Within DD-PBE0, a Pb-for-In substitution (Pb(In)) in La3InO6 [Cmc21] (1/4 substitution) (remark: doubtful) is found to have a calculated width of the largest electronic gap close to EF of 2.098 eV.

Within HSE06 hybrid DFT, a Hf-for-Ti substitution (Hf(Ti)) in Zr3TiWSi3 [P-6c2] (1/4 substitution) is found to have a substitution energy E_sub of 0.42 eV.